| Formula | Space group | System | Functional | Remark | Result |
|---|---|---|---|---|---|
| ErPdCu4 | F-43m | Li dopant on a Pd site, substituted fraction x = 1/4 | DFT-PBEsol | doubtful: the cells may be in different spin or electronic states, so their differences needn't come from the stated change | substitutional energy 0.24 eV |
| TiS | P63/mmc | Co substituting for Ti, 1 in 18 | DFT-HSE06 | - | largest local spin magnetic moment μ_spin 1.974 μB |